DFT results

A neutral Mg vacancy (12-fold site) in CaMg2 [P63/mmc] (36-atom cell) was studied in DFT (LDA), where its density of states N(E) averaged over approximately E_F ± 0.4 eV equals 0.695 states/eV per atom.
L12 LaPb₃ was studied in r2SCAN+SOC, where its density of states N(E) averaged over approximately E_F ± 0.4 eV equals 0.522 states/eV per atom.
Within rev-vdW-DF2, ruthenium-site lithium in Heusler TiRu₂Al (1 out of 16) (remark: doubtful) is found to have a density of states N(E) averaged over approximately E_F ± 0.4 eV of 0.621 states/eV per atom.
Within DFT (PBEsol), C substituting for N (next to 2 Hf, 2 Ti and 2 Zr) in HfZr2TiN4 [Cmmm] (25% C) is found to have a density of states N(E) averaged over approximately E_F ± 0.4 eV of 0.323 states/eV per atom.
Scandium-site titanium in Sc1 Si1 Zn1 [P6̄m2] (x_Ti = 16.7%) was studied in DFT (PBE), where its density of states N(E) averaged over approximately E_F ± 0.4 eV equals 0.411 states/eV per atom.
A neutral silicon vacancy defect (next to 5 Si and 5 Ti) in Mo1 Si8 Ti3 [C222] (periodic cell with 36 atoms) was studied in DFT (PBEsol), where its density of states N(E) averaged over approximately E_F ± 0.4 eV equals 0.393 states/eV per atom.
Carbon-site boron in C1 Ta1 [I4/mmm] (doped at 1 in 16, biaxially strained by -1.6% in the (001) plane) was studied in WC, where its density of states N(E) averaged over approximately E_F ± 0.4 eV equals 0.317 states/eV per atom.
L12 CuNi₃ was studied in PW91, where its density of states N(E) averaged over approximately E_F ± 0.4 eV equals 1.287 states/eV per atom, its spin polarisation in the vicinity of the Fermi level equals -44.14 % and its largest atomic spin magnetic moment equals 0.456 μ_B.
Within DFT (PBE), Li substituting for Cu in θ-Al2Cu [I4/mcm] (1 in 8) is found to have a density of states N(E) averaged over approximately E_F ± 0.4 eV of 0.335 states/eV per atom.
Within DFT (r2SCAN), cobalt-site nickel in As2 Ca1 Co2 [I4/mmm] (1 out of 10) is found to have a density of states N(E) averaged over approximately E_F ± 0.4 eV of 0.461 states/eV per atom, a spin polarisation in the vicinity of the Fermi level of 3.21 %, a cell spin magnetic moment of 8.503 μ_B and a largest atomic spin magnetic moment of 1.011 μ_B.
Within DFT (PBE), 1T-PtSe2 [P-3m1] (under -2% of biaxial strain in the (0001) plane) is found to have a density of states N(E) averaged over approximately E_F ± 0.4 eV of 0.253 states/eV per atom.
hexagonal NiSe [P6₃/mmc] was studied in DFT (PBEsol), where its density of states N(E) averaged over approximately E_F ± 0.4 eV equals 0.680 states/eV per atom.
Within PBE+D3(BJ), neutral interstitial antimony in In1 Sb1 Te3 [R3m] (periodic cell with 35 atoms) is found to have a density of states N(E) averaged over approximately E_F ± 0.4 eV of 0.329 states/eV per atom.
A neutral Nb-on-Ta antisite in Ta2NbN3 [P-6m2] (24-atom cell) was studied in DFT (PBE), where its density of states N(E) averaged over approximately E_F ± 0.4 eV equals 0.086 states/eV per atom.
Within DFT (PBEsol), As substituting for Si (site 1 of 8) in HfW2TiSi4 [Pm] (1 in 16) is found to have a density of states N(E) averaged over approximately E_F ± 0.4 eV of 0.531 states/eV per atom.
Oxygen-site chlorine (next to 1 Mn and 2 Ru) in Mn1 O4 Ru1 [Cmmm] (x_Cl = 12.5%) was studied in DFT (PBEsol) (remark: doubtful), where its density of states N(E) averaged over approximately E_F ± 0.4 eV equals 0.587 states/eV per atom, its spin polarisation in the vicinity of the Fermi level equals 7.14 %, its cell spin magnetic moment equals 3.34 μ_B and its largest atomic spin magnetic moment equals 2.461 μ_B.
Within DFT (r2SCAN), calcium-site yttrium in Ca1 Si2 [C2/m] (1 out of 12) is found to have a density of states N(E) averaged over approximately E_F ± 0.4 eV of 0.274 states/eV per atom.
A neutral Mo vacancy in WMo2TiSe8 [P-6m2] (36-atom cell) was studied in PBE+D3(BJ), where its density of states N(E) averaged over approximately E_F ± 0.4 eV equals 0.440 states/eV per atom.
Within optB88-vdW, a neutral selenium vacancy defect (site 2 of 4) in Mo1 Nb1 S2 Se2 [P3m1] (periodic cell with 36 atoms) is found to have a density of states N(E) averaged over approximately E_F ± 0.4 eV of 0.471 states/eV per atom.
C1 Ge3 Pb3 Sn1 [Amm2] was studied in LAK, where its density of states N(E) averaged over approximately E_F ± 0.4 eV equals 0.228 states/eV per atom.
Selenium-site iodine (next to 3 Mo) in Mo1 Se4 Sn1 [P6̄m2] (1 out of 16) was studied in DFT (LDA), where its density of states N(E) averaged over approximately E_F ± 0.4 eV equals 0.365 states/eV per atom.
Within DFT (r2SCAN), a neutral lutetium-on-rhodium antisite in B4 La1 Lu1 Rh6 [P6/mmm] (periodic cell with 36 atoms) is found to have a density of states N(E) averaged over approximately E_F ± 0.4 eV of 0.349 states/eV per atom.
Within DFT (r2SCAN), a neutral silver-on-zinc antisite in Ag1 Cu1 Pt1 Zn1 [Pmm2] (periodic cell with 32 atoms) is found to have a density of states N(E) averaged over approximately E_F ± 0.4 eV of 0.295 states/eV per atom.
Within DFT (r2SCAN), Fe8 Hf1 Ta1 Zr2 [P3m1] is found to have a density of states N(E) averaged over approximately E_F ± 0.4 eV of 0.623 states/eV per atom, a spin polarisation in the vicinity of the Fermi level of 2.00 % and a largest atomic spin magnetic moment of 2.413 μ_B.